Computed values

With transition-state theory on HSE06-D3(BJ)//r²SCAN+rVV10 (no better than guessing on published processes), we obtain for the initial uptake of TiCl4 with no inhibitor on Cu2O(100) with 5.6 bridging OH per nm² (a model of copper's native oxide) versus amorphous TiO2 with 4.1 OH per nm² (precursor at 10 Pa) (remark: r2SCAN+rVV10 missed its lab check on sticking probabilities; first steps on ideal surfaces, not a film's selectivity; one patch of a glass that a learned potential made; this approach missed its lab check on selectivity; uptake on TiO2 may be too high) a log10 of the uptake rate on oxidised Cu over that on TiO2 (150 °C) of 0.0, a log10 of the uptake rate on oxidised Cu over that on TiO2 (250 °C) of 0.0 and a log10 of the uptake rate on oxidised Cu over that on TiO2 (350 °C) of 0.0.